Simulation summary

Within HSE12s, CaCuBi [P4/nmm] is found to have a calculated band gap of 0.00 eV.

A Sb substitutional on Nb (5-fold site) in BaNb₄O₆ [Cmmm] (1 out of 12) was studied in DFT-r2SCAN, where its near-Fermi-level density of states (DOS, window half-width ≈ 0.4 eV) equals 0.242 states/eV per atom.

A neutral Ta-site vacancy (next to 6 Mo and 8 Ta) in Ta₃Mo₂ [R-3m] (35-atom supercell, Ta-rich conditions) was studied in DFT (LDA) (remark: doubtful: it includes the strain energy of another functional's geometry), where its energy of formation equals 5.42 eV.

Within LAK, InAlPSb [P3m1] is found to have a directionally averaged hole effective mass (harmonic mean) of 0.247 m₀.

Within DFT (LDA), AgSn₅ (010) [Cmmm] (slab thickness = 7.3 Å) is found to have a workfunction of 4.15 eV.

Within MACE-MPA-0 (machine-learned potential), Cs2PbZn2S4 [C2/m] (remark: without LO-TO splitting) is found to have an ω_max(Γ) of 285 1/cm.

Within rVV10, a neutral Mo-on-W antisite (next to 3 Se and 3 Te) in W3MoSe4Te4 [P-6m2] (48-atom cell, from the pure elements) is found to have an energy of formation of -0.54 eV.

A Ru substitutional on Co (site 2 of 10) in Co₁₀NiCu [P3m1] (10% Ru-doped) was studied in SOGGA, where its near-Fermi-level density of states (DOS, window half-width ≈ 0.4 eV) equals 1.023 states/eV per atom, its spin polarization near the Fermi level equals -40.53 %, its total magnetization of the cell equals 14.35 μ_B and its maximum local spin moment equals 1.658 μ_B.